Calculated properties

Q: What does PBEsol give for wurtzite AlN with Mg on 4.17% of the cation sites and Hf on 4.17% of the cation sites (stress-free, one quasi-random Al44Mg2Hf2N48 cell, uniform polarization reversal through the layered hexagonal structure) (remark: not checked against measurements)?
A: The ΔE$_{sw}$ (switching barrier) is 158.3 meV per formula unit, the energy offset of the reversed-polarization state from the starting state, without dopant migration is 2.5 meV per formula unit and the P$_s$ along c (ΔP/2) is 129.3 μC cm⁻².

Task: estimate the HSE06 on r²SCAN+rVV10 geometries result for wurtzite Al$_{0.67}$Sc$_{0.33}$N with 12.5% La on the cation sublattice (unstressed, one Al$_{26}$Sc$_{16}$La$_6$N$_{48}$ SQS, uniform polarity inversion across the flat-layer hexagonal state) (remark: not checked against measurements).
Answer: ΔE$_{sw}$ (switching barrier) 136.7 meV per formula unit

Q: What does r²SCAN+rVV10 give for wurtzite GaN co-doped with Ca (4.17% of cation sites) and Si (4.17% of cation sites) (0 GPa, one Ga$_{44}$Ca$_2$Si$_2$N$_{48}$ quasirandom supercell, lowest of the unconstrained ferroelectric switching paths found, 48 formula units) (remark: not checked against measurements)?
A: The ΔE$_{sw}$ (switching barrier) is 112.6 meV per formula unit.

Task: estimate the PBEsol result for polar Pca2₁ Hf$_{0.5}$Zr$_{0.5}$O$_2$ containing Y on 6.25% of cation sites together with compensating O-site vacancies on 1.56% of O sites ((001) film, +2% biaxial strain, Hf$_{15}$Zr$_{15}$Y$_2$O$_{63}$ SQS cell, homogeneous polarization switching via Pbcm with O crossing the cation planes) (remark: not checked against measurements).
Answer: ΔE$_{sw}$ (switching barrier) 153.8 meV per formula unit, energy offset of the reversed-polarization state from the starting state, without dopant migration 4.1 meV per formula unit and P$_s$ along c (ΔP/2) 68.7 μC cm⁻²

Q: What does r2SCAN give for wurtzite GaN with B on 4.17% of the cation sites ((0001) film at -2% biaxial strain, one quasi-random Ga46B2N48 cell, uniform polarization reversal through the layered hexagonal structure) (remark: not checked against measurements)?
A: The ΔE$_{sw}$ (switching barrier) is 604.3 meV per formula unit and the energy offset of the reversed-polarization state from the starting state, without dopant migration is 0.0 meV per formula unit.

Q: What does PBEsol give for wurtzite GaN with 16.7% Lu on the cation sublattice ((0001) film under +1% biaxial strain, one quasirandom Ga$_{40}$Lu$_8$N$_{48}$ supercell, lowest of the unconstrained polarization-reversal paths found, 48 f.u. reversed) (remark: not checked against measurements)?
A: The ΔE$_{sw}$ (switching barrier) is 89.4 meV per formula unit.

Task: estimate the HSE06 on r²SCAN+rVV10 geometries result for wurtzite GaN with 33.3% In on the cation sublattice ((0001) film under +1% biaxial strain, one quasirandom Ga$_{32}$In$_{16}$N$_{48}$ supercell, lowest of the unconstrained polarization-reversal paths found, 48 f.u. reversed) (remark: not checked against measurements).
Answer: ΔE$_{sw}$ (switching barrier) 95.0 meV per formula unit

Task: estimate the r²SCAN+rVV10 result for wurtzite AlN with 8.33% Lu on the cation sublattice ((0001) film under -3% biaxial strain, one quasirandom Al$_{44}$Lu$_4$N$_{48}$ supercell, lowest of the unconstrained polarization-reversal paths found, 48 f.u. reversed) (remark: not checked against measurements).
Answer: ΔE$_{sw}$ (switching barrier) 83.4 meV per formula unit

Q: What does r²SCAN+rVV10 give for polar orthorhombic (Pca21) Hf0.5Zr0.5O2 with Zn on 3.12% of the cation sites and compensating vacancies on 1.56% of the O sites (stress-free, one quasi-random Zr16Hf15ZnO63 cell, uniform polarization reversal with the polar and spacer layers swapping roles) (remark: not checked against measurements; another path to the same state is lower)?
A: The ΔE$_{sw}$ (switching barrier) is 102.6 meV per formula unit.

Q: What does HSE06 on r²SCAN+rVV10 geometries give for AlN (wurtzite), Hf content 18.8% of cation sites, compensating cation vacancies 6.25% of cation sites (unstressed, one Al$_{36}$Hf$_9$N$_{48}$ SQS, uniform polarity inversion across the flat-layer hexagonal state) (remark: not checked against measurements)?
A: The ΔE$_{sw}$ (switching barrier) is 95.9 meV per formula unit.

Q: What does r2SCAN give for polar orthorhombic (Pca21) ZrO2 with Gd on 6.25% of the cation sites, Ce on 3.12% of the cation sites and compensating vacancies on 1.56% of the O sites (stress-free, one quasi-random Zr29Gd2CeO63 cell, lowest unconstrained path found for polarization reversal in 32 formula units) (remark: not checked against measurements)?
A: The ΔE$_{sw}$ (switching barrier) is 26.3 meV per formula unit.

Q: What does HSE06 on r²SCAN+rVV10 geometries give for wurtzite GaN with Ca on 6.25% of the cation sites and compensating vacancies on 2.08% of the N sites (stress-free, one quasi-random Ga45Ca3N47 cell, lowest unconstrained path found for polarization reversal in 48 formula units) (remark: not checked against measurements)?
A: The ΔE$_{sw}$ (switching barrier) is 94.5 meV per formula unit.